Compound & System & Theory & Remark & Thermochemical onset at 0 K [eV] \\
\hline
gas-phase ion-pair formation e⁻ + BMe(NMe2) → B(NMe2)⁺ + CH3⁻ + e⁻ & - & r²SCAN-D4//ωB97X-D3(BJ) & not checked against measurements & 11.24 \\
the gas-phase ion-pair formation e⁻ + GaCpCl2 → GaCpCl⁺ + Cl⁻ + e⁻ & - & PBE0-D3(BJ)//ωB97X-D3(BJ) & not checked against measurements & 7.09 \\
the gas-phase dissociative ionization e⁻ + GaMe(O2CH) → GaMe⁺ + O2CH + 2 e⁻ & - & PBE0-D3(BJ)//ωB97X-D3(BJ) & not checked against measurements & 10.81 \\
the gas-phase dissociative electron attachment e⁻ + iPr-fmd → CH3CHNCHNCH(CH3)2 + CH3⁻ & parent molecule: the neutral radical of the N,N'-diisopropylformamidinato ligand & PBE0-D3(BJ)//ωB97X-D3(BJ) & not checked against measurements & 1.30 \\
dissociative electron capture by gaseous CBr3I to give CBr2I⁻ and atomic bromine & - & B2GP-PLYP-D3(BJ)//ωB97X-D3(BJ) & not checked against measurements & -0.07 \\
the gas-phase ion-pair formation e⁻ + MoF2 → MoF⁺ + F⁻ + e⁻ & - & ωB97M-V//ωB97X-D3(BJ) & not checked against measurements & 9.79 \\
the gas-phase dissociative electron attachment e⁻ + Sb(NH2) → Sb⁻ + NH2 & - & B2GP-PLYP-D3(BJ)//ωB97X-D3(BJ) & not checked against measurements; a ground state's spin is unsure & 1.36 \\
dissociative ionization of gas-phase Si(SiCl3)Cl2 by electron impact to give Si(SiCl3)Cl⁺ + Cl + 2e⁻ & - & ωB97M-V//ωB97X-D3(BJ) & not checked against measurements & 11.83 \\
gas-phase dissociative ionization e⁻ + SiMe(OMe)2 → Si(OMe)2 + CH3⁺ + 2 e⁻ & - & ωB97M-V//ωB97X-D3(BJ) & not checked against measurements & 11.29 \\
process e⁻ + Si(OH)3 → Si(OH)2 + OH⁻ (dissociative attachment, gas phase) & - & PBE0-D3(BJ)//ωB97X-D3(BJ) & not checked against measurements & 1.86 \\
ion-pair production in the gas phase (e + CF3SF5 → CF3⁺ + SF5⁻ + e) & parent molecule: trifluoromethylsulfur pentafluoride & ωB97M-V//ωB97X-D3(BJ) & not checked against measurements & 7.61 \\
gas-phase dissociative electron attachment e⁻ + c-C3F6 → C3F5⁻ (SMILES F[C]1C(F)(F)C1(F)F) + F & parent molecule: hexafluorocyclopropane & B2GP-PLYP-D3(BJ)//ωB97X-D3(BJ) & not checked against measurements & 2.15 \\
dissociative ionization of gas-phase BH2(SiH3) by electron impact to give BH(SiH3)⁺ + H + 2e⁻ & - & PBE0-D3(BJ)//ωB97X-D3(BJ) & not checked against measurements & 11.82 \\
gas-phase dissociative electron attachment e⁻ + SiCl3(dmp) → SiCl3⁻ + dmp & dmp: 3-dimethylaminopropyl & ωB97M-V//ωB97X-D3(BJ) & not checked against measurements & 1.01 \\
dissociative electron attachment to gas-phase YS yielding S⁻ and Y & - & CCSD(T)//ωB97X-D3(BJ) & not checked against measurements; an atom's spin-orbit lowering may be too small & 3.23 \\
gas-phase dissociative electron attachment e⁻ + TeH(iPr) → TeH + iPr⁻ & - & CCSD(T)//ωB97X-D3(BJ) & not checked against measurements & 2.29 \\